Q: What does CHGNet 0.3.0+D3(BJ) (machine-learned potential) give for beta-GaS (under uniaxial strain of +0.75% in the [11-20] direction)?
A: The energy relative to the unstrained cell is 0.262 meV/atom and the uniaxial stress, positive in tension is 0.617 GPa.